DFT results

| Crystal | Space group | Theory | ΔH<sub>f</sub> [eV atom⁻¹] | experimental value |
|---|---|---|---|---|
| rock-salt zinc(II) sulfide | Fm-3m | DFT (r2SCAN) | -0.7 | ZnS (phase not stated): formation enthalpy -206 kJ/mol (298 K) |
| pyrochlore Mn<sub>2</sub>In<sub>2</sub>O<sub>7</sub> | - | DFT (r2SCAN) | -2.0 | - |
| half-Heusler TiPdSn | F-43m | DFT (r2SCAN) | -0.6 | - |
| KLiSi<sub>2</sub>O<sub>5</sub> | P2<sub>1</sub> | DFT (r2SCAN) | -2.8 | - |
| CaLaSn2 | Amm2 | DFT (r2SCAN) | -0.8 | - |
| SrPdAs | P6<sub>3</sub>/mmc | DFT (r2SCAN) | -1.1 | - |
| BaZnS<sub>2</sub> | Pnma | HSEsol | -1.6 | - |
| KSmMo<sub>2</sub>O<sub>8</sub> | I-4 | DFT (r2SCAN) | -2.6 | - |